Q: What does DFT (r2SCAN) give for Sr4Ti5Si4O22 (space group C2/m)?
A: The mean electron effective mass is 0.97 m_e.

Q: What does r2SCAN+U give for La2MgMoO6 (space group P-1)?
A: The shear modulus is 65.4 GPa, the Young's modulus is 172 GPa, the Poisson ratio is 0.31, the density is 6.47 g/cm³, the hydrostatic bulk modulus is 149 GPa and the universal anisotropy index is 0.57.

Q: What does DFT (r2SCAN) give for Zr2TaPt (space group P4/mmm)?
A: The bulk modulus is 158 GPa.

Task: estimate the DFT (r2SCAN) result for Cu2HfGe (space group Cmcm).
Answer: interband ε2 (3 eV) 16 and interband ε2 (5 eV) 11

Task: estimate the DFT (r2SCAN) result for HfZr5Ru4 (space group P4/mmm).
Answer: mean Bader basin volume (Hf) 23.7 Å³, mean Bader basin volume (Zr) 14.4 Å³ and mean Bader basin volume (Ru) 22.0 Å³

Q: What does DFT (r2SCAN) give for Hf5ZnSn3 (space group P6_3/mcm)?
A: The states at the Fermi level is 0.63 per eV per atom.

Task: estimate the DFT (r2SCAN) result for K2PaTe3O12 (space group R-3m).
Answer: daylight through a 10 nm film 95 %, width of hyperbolic range 0.91 eV and mean interband ε2 from 800 to 2500 nm 0.01

Task: estimate the r2SCAN+U result for CsAg2CeBr6 (space group R3).
Answer: hole mass (in the ab plane) 3.2 m_e and hole mass (along c) 1.5 m_e

Task: estimate the DFT (r2SCAN) result for Mg2ZrS4 (space group Cmcm).
Answer: formation energy -1.66 eV/atom

Q: What does DFT (r2SCAN) give for Zr4RhPd (space group Cmmm)?
A: The elastic constant (C11) is 208 GPa, the elastic constant (C12) is 105 GPa, the elastic constant (C13) is 108 GPa, the elastic constant (C22) is 176 GPa, the elastic constant (C23) is 105 GPa and the elastic constant (C33) is 208 GPa.

Q: What does DFT (r2SCAN) give for Y2Pd3Au4 (space group C2/m)?
A: The resistivity times mean free path along worst axis is 20.5 ×10⁻¹⁶ Ω m².

Q: What does DFT (r2SCAN) give for FrBePO4 (space group Pnma)?
A: The energy above hull is 0.0 meV/atom, the density is 5.32 g/cm³ and the formation energy with spin-orbit coupling is -2.663 eV/atom.

Task: estimate the DFT (r2SCAN) result for Hf4Ni3Cu (space group Pmm2).
Answer: mean interband ε2 from 800 to 2500 nm 44

Q: What does hybrid DFT (HSE06) give for NdCdCr2O8 (space group I-4m2) (remark: 4f moments left out)?
A: The sizes of the largest moments within atomic spheres (Cr) is 0.78 μB.

Task: estimate the r2SCAN+rVV10 result for SrBiCuSe3 (space group P21/m).
Answer: electron density of states mass 0.88 m_e, effective density of conduction states at 300 K 2.1e+19 per cm³, distance to the next conduction band 0.32 eV, hole mass 1.3 m_e, hole density of states mass 4.5 m_e and effective density of valence states at 300 K 2.4e+20 per cm³

Task: estimate the DFT (r2SCAN) result for BaCoZnGa2 (space group P4/mmm).
Answer: mean spins with what they induce (Co) 0.88 μB